First-principles data

| compound | space group | method | result |
|---|---|---|---|
| WMoSi4 | C2/m | revPBE | density of states within about 0.2 eV of the Fermi level 0.083 states/eV per atom |
| Sc2AlGaO6 | Cm | DFT (PBE) | mean electron effective mass 0.52 m_e |